DFT results

Compound; Space group; System; Theory; Result
Ba₃Bi₃Sc; Cmce, No. 64; vanadium-for-Sc substitution; the study of a defect (r2SCAN+rVV10, against HSE06's band edges); "defect formation energy E_f (EF at midgap, most favorable chemical potentials) 1.21 eV; formation energy of the defect on its preferred site (Fermi level at midgap, most favourable chemical potentials) 1.21 eV"
8H-CSi; -; B_{Si} center; the study of a defect (r2SCAN, against HSE06's band edges, with one trapped carrier's self-interaction removed); defect formation energy E_f (EF at midgap, most favorable chemical potentials) 1.64 eV